DFT results

HSE06 run on ScTa2VRu4 (P4/mmm) finished: density of electronic states g(E) within roughly 0.4 eV on either side of the Fermi level = 0.112 states/eV per atom, degree of spin polarisation around E_F = -21.31 %, maximum spin magnetic moment on a single atom = 1.811 μB
MS-B86bl run on HfPd2Cu (#123), V_Pd⁰, calculated in a cell of 32 atoms finished: density of electronic states g(E) within roughly 0.4 eV on either side of the Fermi level = 0.337 states/eV per atom
PBEsol run on HfTaC2 (R-3m), Nb substituting for Ta, 1 in 7 finished: density of electronic states g(E) within roughly 0.4 eV on either side of the Fermi level = 0.273 states/eV per atom
r2SCAN run on ordered Sc2Se0.5Te2.5 (#12) finished: density of electronic states g(E) within roughly 0.4 eV on either side of the Fermi level = 0.184 states/eV per atom
r2SCAN run on α-MoB2 (#191), Lu_Mo, x_Lu = 12.5% finished: density of electronic states g(E) within roughly 0.4 eV on either side of the Fermi level = 0.421 states/eV per atom
PBEsol run on Y2MnPt3Al4 (#21), Cd_Al (site 2 of 3), 1/12 substitution finished: density of electronic states g(E) within roughly 0.4 eV on either side of the Fermi level = 0.619 states/eV per atom, degree of spin polarisation around E_F = -12.05 %, net spin magnetization integrated over the cell = 7.239 μB, maximum spin magnetic moment on a single atom = 2.705 μB
WC run on MoW2Mn6Si3 (C2/m) finished: density of electronic states g(E) within roughly 0.4 eV on either side of the Fermi level = 0.543 states/eV per atom
r²SCAN+D3(BJ)-ATM run on CaCu2O3 (#59) finished: density of electronic states g(E) within roughly 0.4 eV on either side of the Fermi level = 0.272 states/eV per atom
SOGGA run on Au4In7Bi (#215), Au_i⁰, calculated in a cell of 24 atoms finished: density of electronic states g(E) within roughly 0.4 eV on either side of the Fermi level = 0.346 states/eV per atom
HSE06 run on WMo2Al (P42/mmc), neutral O interstitial, 32-atom cell finished: density of electronic states g(E) within roughly 0.4 eV on either side of the Fermi level = 0.363 states/eV per atom
PBEsol run on Ba7Bi3O2 (#139), V_Bi⁰ (9-fold site), calculated in a cell of 24 atoms finished: density of electronic states g(E) within roughly 0.4 eV on either side of the Fermi level = 0.626 states/eV per atom
HSE06 run on Y4Ag3Zn (#123), Au_Zn, 1/4 substitution finished: density of electronic states g(E) within roughly 0.4 eV on either side of the Fermi level = 0.555 states/eV per atom
PBEsol run on Ti4Mn3Pd (#123) finished: density of electronic states g(E) within roughly 0.4 eV on either side of the Fermi level = 0.790 states/eV per atom, degree of spin polarisation around E_F = -16.92 %, maximum spin magnetic moment on a single atom = 0.371 μB
PBEsol run on Sr2CoO2Cl2 (#139), Al_Co, 1/5 substitution finished: density of electronic states g(E) within roughly 0.4 eV on either side of the Fermi level = 0.297 states/eV per atom, degree of spin polarisation around E_F = -76.19 %, net spin magnetization integrated over the cell = 9.122 μB, maximum spin magnetic moment on a single atom = 1.961 μB
PBEsol run on Zr3AlSe (Cmcm) finished: density of electronic states g(E) within roughly 0.4 eV on either side of the Fermi level = 0.609 states/eV per atom, Voigt–Reuss–Hill shear modulus = 52.77 GPa, modulus of elasticity (Hill average) = 137.0 GPa, Hill-averaged Poisson ratio = 0.298, v_L (polycrystal) = 5.515 km/s, isotropic aggregate V_S = 2.957 km/s
HISS run on Rh8Pd (#139), Pd_Rh⁰ (next to 2 Pd and 10 Rh), calculated in a cell of 27 atoms finished: density of electronic states g(E) within roughly 0.4 eV on either side of the Fermi level = 0.907 states/eV per atom
mBEEF run on Au2Ag (I4/mmm), Pt substituting for Ag, 1 in 9 (remark: doubtful) finished: density of electronic states g(E) within roughly 0.4 eV on either side of the Fermi level = 0.242 states/eV per atom
PBEsol run on Mn2RhSe4 (#1), V_Mn⁰ (6-fold site), calculated in a cell of 35 atoms finished: density of electronic states g(E) within roughly 0.4 eV on either side of the Fermi level = 0.585 states/eV per atom, degree of spin polarisation around E_F = 13.54 %, maximum spin magnetic moment on a single atom = 3.206 μB
HISS run on BaSr2Mg (#12), Sr_Ba⁰, calculated in a cell of 32 atoms finished: density of electronic states g(E) within roughly 0.4 eV on either side of the Fermi level = 0.959 states/eV per atom
rVV10 run on A15 Nb3Si (#223), Bi_Si, x_Bi = 25% finished: density of electronic states g(E) within roughly 0.4 eV on either side of the Fermi level = 1.038 states/eV per atom
r²SCAN+SOC run on Ba2AgIn7 (#115) finished: density of electronic states g(E) within roughly 0.4 eV on either side of the Fermi level = 0.360 states/eV per atom
r2SCAN run on A15 Fe (Pm-3n), neutral Fe vacancy (14-fold site), 32-atom cell finished: density of electronic states g(E) within roughly 0.4 eV on either side of the Fermi level = 0.649 states/eV per atom, degree of spin polarisation around E_F = -61.54 %, net spin magnetization integrated over the cell = 84.7 μB, maximum spin magnetic moment on a single atom = 2.996 μB
LDA run on CaMgIn (#129) finished: density of electronic states g(E) within roughly 0.4 eV on either side of the Fermi level = 0.519 states/eV per atom
vdW-DF run on PtPdIn (#12) finished: density of electronic states g(E) within roughly 0.4 eV on either side of the Fermi level = 0.355 states/eV per atom
PBEsol run on TaMn4Ru (#216), V_Ru⁰, calculated in a cell of 24 atoms (remark: doubtful: the average over energy may be far from the value at the Fermi level itself, and can even change the other way) finished: density of electronic states g(E) within roughly 0.4 eV on either side of the Fermi level = 1.294 states/eV per atom
HSE03 run on Ba5Al6 (#187) finished: density of electronic states g(E) within roughly 0.4 eV on either side of the Fermi level = 0.602 states/eV per atom
HSE06 run on Sc2IrAg (P4/mmm), Pb substituting for Ag, 1 in 8 finished: density of electronic states g(E) within roughly 0.4 eV on either side of the Fermi level = 0.433 states/eV per atom
BEEF-vdW run on PtAu (#166), Ni_Pt, 1/16 substitution finished: density of electronic states g(E) within roughly 0.4 eV on either side of the Fermi level = 0.767 states/eV per atom
MGGAC run on MgNi4Al8 (#12) finished: density of electronic states g(E) within roughly 0.4 eV on either side of the Fermi level = 0.303 states/eV per atom
TASK run on CuAl2-type Ta2Ni, Ge_Ni, x_Ge = 25% finished: density of electronic states g(E) within roughly 0.4 eV on either side of the Fermi level = 0.686 states/eV per atom
r²SCAN+D3(BJ) run on PtV2Te6, sheet finished: density of electronic states g(E) within roughly 0.4 eV on either side of the Fermi level = 0.446 states/eV per atom, degree of spin polarisation around E_F = 45.42 %, maximum spin magnetic moment on a single atom = 1.697 μB
r²SCAN+SOC run on Mo12PtSi3 (#47) finished: density of electronic states g(E) within roughly 0.4 eV on either side of the Fermi level = 0.494 states/eV per atom